Computed values

Ca4Sb2N, (100) film, about 10 Å thick (on the ordered crystal's own axes) | r²SCAN | density of states within about 0.2 eV of the Fermi energy 0.912 states/eV per atom
LaCoZn [P-62m] | optPBE-vdW | density of states within about 0.2 eV of the Fermi energy 0.685 states/eV per atom
Ag8Al [I4/mmm] | r2SCAN+SOC | density of states within about 0.2 eV of the Fermi energy 0.264 states/eV per atom
(100) monoclinic Ta$_2$CoSi$_2$ surface [C2/m, #12], 16.8 Å film | optPBE-vdW | density of states within about 0.2 eV of the Fermi energy 0.601 states/eV per atom
AuCu$_8$, (101)-oriented slab, about 10 Å thick ({311} on the underlying cubic axes), with Mn for the outermost Cu | r²SCAN | density of states within about 0.2 eV of the Fermi energy 0.373 states/eV per atom | electron spin polarization in an energy window around E$_F$ -30.25 % | maximum site-projected spin moment 4.169 μ_B
(001) monoclinic BaIn$_3$Bi$_2$ surface [C2/m, #12], 7.9 Å film | r²SCAN (remark: doubtful) | density of states within about 0.2 eV of the Fermi energy 0.350 states/eV per atom
hexagonal Pd$_3$In [P6$_3$/mmc, #194] | rev-vdW-DF2 | density of states within about 0.2 eV of the Fermi energy 0.812 states/eV per atom
TaPd2Cu [P4/mmm], (110) surface, 4.0 Å film | r²SCAN | density of states within about 0.2 eV of the Fermi energy 0.848 states/eV per atom